Simulation summary

According to r2SCAN meta-GGA, SrGeTeO₆ (P312) has a ΔE_f of -1.97 eV per atom. According to r2SCAN meta-GGA, ZnSc₂O₄ spinel has a ΔE_f of -3.18 eV per atom.